crystal; symmetry; method; result
BaAg2Ga2; I4/mmm; r²SCAN; volume per atom 23.4 Å³/atom
orthorhombic V3Mo3Si2; Pmm2; r²SCAN; "elastic constant C44 121 GPa; elastic constant C55 130 GPa; elastic constant C66 126 GPa"
monoclinic YAs3S6; P21/m; r2SCAN+rVV10; m_e* 0.46 m_e
monoclinic RbSrCrO4; P21/m; r2SCAN+U; ΔH_f -2.39 eV atom⁻¹
trigonal CsTlHfF6; P312; r²SCAN; "hole effective mass in the ab plane 7.0 m_e; m_h* (∥ c) 33 m_e"
monoclinic Y2ScMg8; C2/m; r²SCAN; "spectral width of the indefinite-permittivity range 0.00 eV; average interband dielectric loss factor ε″ over the 800–2500 nm band 50"
triclinic Na2AgSnCl8; P-1; r2SCAN+rVV10 shifted to the HSE06 gap; "calculated excess of the optical onset over the energy gap 0.04 eV; threshold energy for direct absorption of 10 per micrometer 1.65 eV; α_dir(589 nm) 2.6 per μm; photovoltaic efficiency limit of a 0.5 μm film from direct optical transitions 21.1 %"
La3Mg2Pd3; P63/mcm; r²SCAN; volume per atom 24.4 Å³/atom
monoclinic ZrCo3P2; C2/m; r²SCAN; "⟨q_Bader⟩(Zr) 1.76 e; ⟨q_Bader⟩(Co) -0.05 e; ⟨q_Bader⟩(P) -0.81 e"
tetragonal Hf3CoRh2; P4/mmm; r²SCAN; "plasma frequency 4.57 eV; RMS Fermi velocity 4.81 ×10⁵ m/s; ρ_0 × λ 11.9 ×10⁻¹⁶ Ω m²; minimum unscreened plasma frequency 2.10 eV; maximum plasma frequency 5.39 eV; ρ_0λ along the best axis 8.62 ×10⁻¹⁶ Ω m²"
tetragonal Mn6Sn2CN; P4/mmm; r²SCAN; "spectral width of the indefinite-permittivity range 0.00 eV; average interband dielectric loss factor ε″ over the 800–2500 nm band 33"
orthorhombic Ag2AlF5; Cmcm; r²SCAN; "m_h* (∥ c) 1.5 m_e; effective mass of holes in the a direction 31 m_e"
rhombohedral Ca3PtZn8; R-3m; r²SCAN; "mean Ca Bader volume 13.9 Å3; mean Pt Bader volume 27.2 Å3; mean Zn Bader volume 18.4 Å3"
hexagonal AgTa3S6; P63/mcm; r²SCAN; bulk modulus K 65 GPa
orthorhombic C8H7BF3K; Pca21; r2SCAN with spin–orbit coupling; "valence-band spin splitting 0.00 meV; conduction band spin-splitting energy 0.00 meV"
tetragonal La2Ni3P4; P-4m2; r²SCAN; "intensity reflection coefficient at 450 nm 42 %; intensity reflection coefficient at 550 nm 43 %; intensity reflection coefficient at 633 nm 46 %; intensity reflection coefficient at 650 nm 46 %"